- radium actinium niobium oxide (Ra2AcNbO6) (space group C2/m, #12): r2SCANh calculated minimum direct band gap 4.43 eV, mass density 8.36 g/cm^3, decomposition energy ΔE_d (compound minus competing phases) 0 meV/atom